Computed values

Fe4RhCo3 (No. 123) (9 GPa) was studied in revPBE, where its average DOS within approximately ±0.2 eV of the Fermi level equals 0.794 states/eV per atom, its spin polarization near the Fermi level equals -61.20 % and its largest atomic spin magnetic moment equals 2.824 Bohr magnetons.
germanium difluoride (GeF2) (No. 62) was studied in DFT (PBE) (remark: without LO-TO splitting), where its top zone-centre optical mode equals 519 cm⁻¹.
Within BLYP, a freestanding sheet of YSb3Te6 (using the BiSb3Te6 cell parameters) (remark: doubtful) is found to have an E_vac − E_VBM of 5.01 eV.
Ga4TeSe2S (P3m1) (-1% uniaxial strain along [11-20]) was studied in SevenNet-l3i5+D3(BJ) (machine-learned potential), where its average volume per atom equals 25.3 Å³ per atom.
HfNb2O6 (No. 139) was studied in MACE-MPA-0 (machine-learned potential), where its ΔHf equals -2.84 eV atom⁻¹.
Within DFT (PBE), layered perovskite distrontium ruthenate (under biaxial strain of +1% in the (100) plane) (remark: doubtful) is found to have a net magnetization of 0.03 μB/atom.
Within DFT (PBEsol), AgRhPtBi (No. 216) (using the LiRhPtBi cell parameters) is found to have a mean distance to the closest neighbouring atom of 2.767 angstrom and a ⟨d⟩ from the Ag site to its 8 NNs of 2.767 angstrom.
Within r2SCAN meta-GGA, Sn2SiGeO8 (No. 44) is found to have a unit cell dimension a of 6.423 angstrom, a lattice parameter b of 6.459 angstrom, a unit-cell parameter c of 5.992 angstrom, a density of 6.227 g/cc and a mean distance to the closest neighbouring atom of 1.858 angstrom.
V8NiAg2Cu (No. 123) was studied in DFT (PBE), where its ΔHf equals 0.10 eV atom⁻¹.
europium disilicide (EuSi2) (No. 213) was studied in MACE-MPA-0 (machine-learned potential), where its ΔHf equals -0.41 eV atom⁻¹.
SrCdF4 (No. 166) (8 GPa) was studied in MACE-MPA-0 (machine-learned potential), where its average volume per atom equals 14.1 Å³ per atom.
Within r2SCAN meta-GGA, MoReS2Te2 (No. 44) (under biaxial strain of +1.2% in the (001) plane) is found to have an average DOS within approximately ±0.4 eV of the Fermi level of 0.422 states/eV per atom, an E(ε) − E(0) of 1.668 meV/atom and a mean in-plane stress σ∥ (positive = tensile) of 0.935 GPa.